Simulation summary

## a-SiO2 with F at an areal density of 4.1 × 10¹⁴ cm⁻², etch step (*O)SiF3 + HCl(g) → *OH + SiClF3(g) (HCl breaking the last Si-O back bond; once the site has reacted with 2 HF), at the Si that starts bonded to F at 1.56, F at 1.57, F at 1.57 and O at 1.60 Å, whose 1.60 Å bond breaks, 1.45 nm² cell
transition-state theory on r2SCAN+rVV10 results
remark: this method missed its lab check on barriers; one patch of a glass that a learned potential made; one site of one small amorphous model; the surface is metastable, as it has a lower form
log10 of the forward rate per vacant site (s⁻¹) from the gas at a reactant partial pressure of 1 Torr and 25 °C: -16.0
log10 of the forward rate per vacant site (s⁻¹) from the gas at a reactant partial pressure of 1 Torr and 250 °C: -8.3
log10 of the forward rate per vacant site (s⁻¹) from the gas at a reactant partial pressure of 1 Torr and 600 °C: -4.1
log10 of the rate constant in s⁻¹ for passage from the adsorbed state through the TS at 25 °C: -9.7
log10 of the rate constant in s⁻¹ for passage from the adsorbed state through the TS at 250 °C: -0.5